compound & symmetry & case & theory & remark & result \\
\hline
WMo$_2$C$_3$ (tungsten molybdenum carbide) & P$\bar{6}$m2 & $\mathrm{Nb_{Mo}}$, substituted fraction x = 1/8 & DFT (PBEsol) & - & density of states within about 0.4 eV of the Fermi level 0.249 states/eV per atom \\
Sb2Te3 & Pnma & sheet, 1 layer & PBE+D3 & - & cleavage energy 0.32 J/m² \\
In$_4$S$_3$Te$_3$ & Cm & - & PET-OMat-S+D3(BJ) (machine-learned potential) & - & volume 27.2 Å³ per atom \\
In$_2$AlSb$_3$ (indium aluminum antimonide) & I$\bar{4}$m2 & (100) surface plane, 6.9 Å thick film & DFT (PBE) & - & surface energy 0.43 J/m² \\
Sc3AlN4 & C2/m & (010) surface, 4.6 Å film & HSEsol & - & calculated band gap 1.23 eV \\
intermetallic AgAu$_4$In$_5$ & Pm & - & DFT-LDA & doubtful: the cell and its end members may not have kept one structure & energy of mixing from AgIn and AuIn in the Pm structure -17.65 meV/atom \\
MgCd$_3$Zn$_4$O$_8$ (magnesium cadmium zinc oxide) & P3m1 & $\mathrm{Zn_{i}}^{×}$, vs. pure elements, 32 atoms/cell & RPBE & doubtful: it includes the strain energy of another functional's geometry & formation energy 3.00 eV \\
Mg2Zn2SSeTe2 & Pm & - & PET-OMat-S (machine-learned potential) & - & formation energy -0.81 eV per atom \\
ZrNBr & - & $\mathrm{P_{N}}$ in a sheet, substituted fraction x = 1/8 & DFT (PBE) & doubtful: it includes the strain energy of another functional's geometry & substitution energy 2.93 eV \\
K4ZnAsP & R3m & - & DFT (PBEsol) & - & formation energy -0.40 eV per atom \\
Sn2Si3Ge5 & I-4m2 & Al substituting for Si (site 2 of 2), 1 in 9 & MACE-MPA-0 (machine-learned potential) & - & substitution energy -0.10 eV \\
MgZnO$_2$ (magnesium zinc oxide) & R$\bar{3}$m & - & DFT (PBE) & doubtful: it includes the strain energy of another functional's geometry & formation energy -2.01 eV per atom \\
Mo$_2$STe$_3$ & P3m1 & - & PBEsol0 & - & calculated widest gap near the Fermi level 1.382 eV; calculated gap between filled and empty levels 1.382 eV \\
cubic K2SiF6 & Fm-3m & (110) surface, 11.4 Å film & DFT (PBEsol) & - & surface energy 0.18 J/m² \\
Ti$_2$FeCoO$_6$ (titanium iron cobalt oxide) & R3 & - & DFT (PBE) & - & formation energy -2.19 eV per atom \\
Ta$_2$Se (tantalum selenide) & P4/nmm & $\mathrm{Hf_{Ta}}$ (8-fold site), substituted fraction x = 1/16 & PBE+D3(BJ) & - & density of states within about 0.4 eV of the Fermi level 0.477 states/eV per atom \\
In$_3$P$_2$Sb & Imm2 & (100) surface plane, 8.6 Å thick film & r2SCAN+D3(BJ) & - & electron affinity 3.81 eV \\
GaAl$_2$Sb$_3$ (gallium aluminum antimonide) & P3m1 & - & DFT (PBE) & - & calculated widest gap near the Fermi level 0.372 eV; calculated gap between filled and empty levels 0.372 eV \\
MgZnGe$_2$Te$_6$ & Pm & - & PET-OMAD-S (machine-learned potential) & - & formation energy -0.17 eV per atom \\
MgCdSe$_2$ (magnesium cadmium selenide) & P6$_3$mc & (10$\bar{1}$0) surface plane, 7.5 Å thick film & RPBE & doubtful: it includes the strain energy of another functional's geometry & surface energy 0.37 J/m² \\
intermetallic AgInSn & P3m1 & (11$\bar{2}$0) surface plane, 3.5 Å thick film & r2SCAN meta-GGA & - & density of states within about 0.2 eV of the Fermi level 0.737 states/eV per atom \\
Sc$_5$N$_4$P & I4/m & (001) surface plane, 9.5 Å thick film & DFT (PBEsol) & - & work function 4.09 eV \\
Ta$_2$Nb$_2$CN$_3$ & P3m1 & (11$\bar{2}$0) surface plane, 4.5 Å thick film & r2SCAN meta-GGA & - & density of states within about 0.2 eV of the Fermi level 0.781 states/eV per atom \\
InVO$_4$ (indium vanadium oxide) & Cmcm & $\mathrm{Sn_{In}}$, doped with 16.7% tin & DFT (PBE) & - & lattice constant a 5.819 Å; lattice constant b 8.700 Å; lattice constant c 6.765 Å; mean distance from the doped site to its 6 nearest neighbours 2.194 Å; change in volume per atom 0.570 % \\